First-principles data

r²SCAN gives NbAu₇ (No. 229) (same cell size and shape as FeAu₇) a density of states within about 0.2 eV of the Fermi energy of 1.209 states/eV per atom.
GGA-PBEsol predicts that TiMoN (No. 109) has a density of states within about 0.2 eV of the Fermi energy of 0.812 states/eV per atom.
PBE+D3(BJ)-ATM gives niobium dioxide (NbO₂) (No. 141) a density of states within about 0.2 eV of the Fermi energy of 0.250 states/eV per atom.
GGA-PBEsol gives TiGeSi (C2/c) (+1.6% biaxial strain in the (001) plane) a density of states within about 0.2 eV of the Fermi energy of 0.357 states/eV per atom, an energy difference ΔE with respect to the unstrained lattice of 6.089 meV atom⁻¹ and a mean biaxial stress (tension positive) of 4.556 GPa.
GGA-PBEsol gives GaAl₃Sb₄ (No. 25) a density of states within about 0.2 eV of the Fermi energy of 0.596 states/eV per atom.
GGA-PBE gives TaNbC₂ (No. 166) a density of states within about 0.2 eV of the Fermi energy of 0.341 states/eV per atom, an average vF of 7.362 10⁵ m/s and an energy difference ΔE with respect to the P3̄m1 phase of -3.02 meV atom⁻¹.
GGA-PBE gives Sr₂Zr₂P₃Cl₃ (No. 38) (remark: doubtful) a density of states within about 0.2 eV of the Fermi energy of 0.102 states/eV per atom.
revPBE predicts that TaIrO4 (Cmmm) has a density of states within about 0.2 eV of the Fermi energy of 0.251 states/eV per atom, a GH of 70.35 GPa, a Young's modulus (Voigt–Reuss–Hill average) of 192.5 GPa, a Poisson's ratio νH in the Hill approximation of 0.368, a polycrystalline longitudinal elastic wave velocity vl of 5.695 km s⁻¹ and a vt (polycrystal) of 2.602 km s⁻¹.
GGA-PBEsol predicts that Pb₅C₃Ge₂ (No. 156) (pressurized to 1.5 GPa) has a density of states within about 0.2 eV of the Fermi energy of 0.278 states/eV per atom.
LDA gives CoCdH3 (Cmcm) (at 4 GPa) a density of states within about 0.2 eV of the Fermi energy of 0.176 states/eV per atom.
LDA predicts that PtInTl (No. 216) (same cell size and shape as PtInAl) has a density of states within about 0.2 eV of the Fermi energy of 0.335 states/eV per atom and an average vF of 12.31 10⁵ m/s.
GGA-PBE gives SnSi₃C₂Ge₂ (No. 8) (uniaxially strained by +2% along [100]) a density of states within about 0.2 eV of the Fermi energy of 0.090 states/eV per atom, an energy difference ΔE with respect to the unstrained lattice of 4.446 meV atom⁻¹ and a uniaxial stress σ (positive in tension) of 4.217 GPa.
WC gives NbAl₂ (No. 139) (pressurized to 9 GPa) a density of states within about 0.2 eV of the Fermi energy of 0.667 states/eV per atom and an average vF of 4.734 10⁵ m/s.
r²SCAN predicts that ZrTaNbN₃ (No. 44) ((001) plane strained biaxially by +2.4%) has a density of states within about 0.2 eV of the Fermi energy of 0.404 states/eV per atom and a mean biaxial stress (tension positive) of 10.71 GPa.
LDA predicts that Cd₃Cu₃P₄ (No. 111) (pressurized to 2 GPa) (remark: doubtful) has a density of states within about 0.2 eV of the Fermi energy of 0.453 states/eV per atom.
RPBE predicts that Co2AgSn (Fm-3m) (remark: not the ground state) has a density of states within about 0.2 eV of the Fermi energy of 1.399 states/eV per atom, an average vF of 2.562 10⁵ m/s, a spin polarization P close to the Fermi level of -65.30 % and a largest local spin magnetic moment μ_spin of 1.116 μB.